Al on the Si site at the coincidence interface between tetragonal WSi2(110) and Ta-terminated TaN(0001) in the WC structure, one solute atom per 0.71 nm², matched at 4:9 surface cells, rotated by 0.2°, TaN strained by 3.1% and 2.3%
functional: r²SCAN
remark: not checked against measurements; an idealized interface, with no sites tried inside the TaN; the host has moments that may be an artifact; the conductor would break within itself first
free surface segregation energy, bulk WSi2 substitutional site → WSi2 fracture surface (negative when surface-bound): -0.10 eV